First-principles data

PET-OMat-S+D3(BJ) (machine-learned potential) gives CuCN (space group #183) (biaxially strained by -1.2% in the (11$\bar{2}$0) plane) a volume per atom of 14.0 Å3/atom. DFT-LDA gives Rb$_{2}$MoOCl$_{5}$ (space group #107) (biaxially strained by +2% in the (110) plane) a magnetic moment per atom of 0.11 μ_B/atom.